First-principles data

Calculations on the band of the Si-O stretch of OH bonded to Si (the lower in wavenumber of 2 such; one mode per cell) at the reacting site after the step O-H* + SiMe3(NMe2) → O-SiMe3* + HNMe2 on α-quartz SiO2(0001) covered with geminal silanols at a density of 9.7 nm⁻² (slab model with a cell area of 1.4 nm²) with r2SCAN+rVV10 (remark: such values missed their lab check in r2SCAN+rVV10; the product may have lower forms; less sure, as it couples to atoms that were held) yield an ω_harm of 953 cm^-1 and a harmonic band position after H → D exchange of 953 cm^-1.